We ran r2SCAN+SOC on Sc substituting for Hf in HfRhPtAl (space group I-4m2) (1 in 8) (remark: doubtful: it includes the strain energy of another functional's geometry) and found that its substitution energy is -0.37 eV. When Te substituting for S (next to 6 Mg) in MgPbSSe (space group P-6m2) (1 in 8) is calculated with DFT-PBEsol, the substitution energy is 1.03 eV. We ran hybrid DFT (HSE06) on O incorporated on the N sublattice (site 1 of 3) in triclinic NaC4N3 (space group No. 2) (1 in every 18 substituted) and found that its substitution energy is -1.07 eV. We ran hybrid DFT (HSE06) on Cl incorporated on the O sublattice (next to 2 Bi and 1 In) in monoclinic InBiO4 (space group No. 13) (1 in every 16 substituted) (remark: doubtful: it includes the strain energy of another functional's geometry) and found that its substitution energy is 1.90 eV. We ran r2SCAN+SOC on Zn substituting for As in Zr5Pb3As (space group P63/mcm) (1 in 4) (remark: doubtful: it includes the strain energy of another functional's geometry) and found that its substitution energy is 1.48 eV. We ran hybrid DFT (HSE06) on Pt incorporated on the Ir sublattice in monoclinic IrN2 (space group No. 14) (1 in every 12 substituted) (remark: doubtful: it includes the strain energy of another functional's geometry) and found that its substitution energy is 1.14 eV. When Br incorporated on the Te sublattice in rhombohedral La2BiTe (space group No. 166) (1 in every 7 substituted) is calculated with BLYP (remark: doubtful: it includes the strain energy of another functional's geometry), the substitution energy is 0.27 eV. When As incorporated on the Si sublattice (site 6 of 8) in rhombohedral Mo2Co2Ni3Si8 (space group No. 160) (1 in every 24 substituted) is calculated with hybrid DFT (HSE06), the substitution energy is 0.19 eV. When Bi incorporated on the Hg sublattice in monoclinic HgZn2S3 (space group No. 4) (1 in every 4 substituted) is calculated with hybrid DFT (HSE06) (remark: doubtful: it includes the strain energy of another functional's geometry), the substitution energy is 1.69 eV. When Ge substituting for Ga (site 2 of 8) in Ga8Se5S3 (space group P3m1) (1 in 24) is calculated with r2SCAN+rVV10 (remark: doubtful: it includes the strain energy of another functional's geometry), the substitution energy is 2.06 eV. When Zn substituting for Al (site 3 of 4) in Al2PAs (space group R3) (1 in 16) is calculated with DFT-PBEsol, the substitution energy is 0.90 eV. We ran DFT (r2SCAN) on Fe substituting for Ta in Ta2O5 (space group Cmmm) (1 in 8) and found that its substitution energy is 8.52 eV. When Pb incorporated on the Sc sublattice (site 2 of 2) in monoclinic Sc4In2AlN7 (space group No. 12) (1 in every 8 substituted) is calculated with rev-vdW-DF2 (remark: doubtful: it includes the strain energy of another functional's geometry), the substitution energy is 7.57 eV. We ran r2SCAN+rVV10 on vanadium incorporated on the Ge sublattice in stannite-type Cu2ZnGeTe4 (1 in every 5 substituted) (remark: doubtful: it includes the strain energy of another functional's geometry) and found that its substitution energy is -0.32 eV. When Cu substituting for Ni in MgTiNi4 (space group F-43m) (1 in 16) is calculated with DFT-PBEsol, the substitution energy is 0.45 eV. We ran PET-OMat-S (machine-learned potential) on Fe incorporated on the Cu sublattice in wurtzite-stannite Cu2HgSiS4 (1 in every 8 substituted) and found that its substitution energy is 0.83 eV.